trivalent carbon defect bonded to three silicon atoms near the interface of SiO2 on the polar faces of 4H-SiC, 0.8 Å into the 4H-SiC from interface 2, the C face, (000-1), of 4H-SiC against SiO2, total charge 0, reaction: C• + H2O → C-OH + H by RPBE (remark: one path at one site in one model; the released atom ends up bonded, not free; an end point may not be fully relaxed; not checked against measurements) → energy of the transition state with respect to the neutral dangling bond plus free H2O 3.26 eV, FS energy referenced to the separated reactants, neutral dangling bond and gas-phase H2O 2.44 eV
a Si dangling bond (backed by three Si) near the interface of Al2O3 on Si(001), 0.5 Å into the Si from interface 2, the lower (001) face of Si against Al2O3, total charge 0, reaction: Si• + H2O → Si-OH + H by LC-ωPBE (remark: one path at one site in one model; the released atom ends up bonded, not free; an end point may not be fully relaxed; not checked against measurements) → energy of the transition state with respect to the neutral dangling bond plus free H2O 1.11 eV
Si dangling-bond defect of the Si_2O≡Si type near the interface of SiO2 on Si(001), 1.2 Å into the Si from interface 1, total charge 0, reaction: Si• + H2O → Si-OH + H by HISS (remark: one path at one site in one model; the released atom ends up bonded, not free; an end point may not be fully relaxed; more than one step, with one saddle converged; not checked against measurements) → energy of the transition state with respect to the neutral dangling bond plus free H2O 0.53 eV